Computed values

At the DFT-PBEsol level, BeInAlTe3Se [P1] shows a volume per atom of 28 A^3/atom.

According to hybrid DFT (HSE06), Sc₂TiCu₃ [No. 65] (remark: doubtful) has a volume per atom of 17 A^3/atom.

According to PET-OMAD-S (machine-learned potential), Cd3Sn3Bi2AsSb3 [Cm] has a volume per atom of 34 A^3/atom.

According to DFT (r2SCAN), Mg₃Zn₂Se₅ [No. 166] has a volume per atom of 20 A^3/atom.